r²SCAN gives Si at the Σ13 (510)[001] symmetric tilt grain boundary in bcc Mo (Γ = 1/0.76 atoms/nm²) (remark: this method missed its lab check) a segregation energy at the preferred site with respect to the substitutional position in bulk Mo (negative = exothermic) of -1.05 eV.